Calculated properties

Compound & Space group & System & Functional & Computed minimum direct band gap [eV] \\
\hline
ZrPbO$_{3}$ & P2$_{1}$/m & 4 GPa & DFT (LDA) & 2.914 \\